DFT results

diamond cubic Si (Fd-3m), Au–B defect pair (Au_Si–B_Si), spin-1 center in the 0 charge state, symmetry close to C1
functional: HSE06
remark: the ground state is unsure
net spin on all the Au atoms: 0.31 electrons
net spin on all the B atoms: 0.34 electrons
net spin on all the Si atoms: 1.35 electrons